First-principles data

At the r2SCAN+rVV10 level, Cl4 H4 N1 Tl1 (space group I41/a) shows a calculated smallest valence-to-conduction band separation at the same k-point of 2.79 eV and a bandgap calculated with spin–orbit coupling (SOC) of 2.78 eV.
According to HSE06, Y4Al4O11 (space group P1) has a calculated smallest valence-to-conduction band separation at the same k-point of 3.01 eV and a bandgap calculated with spin–orbit coupling (SOC) of 2.77 eV.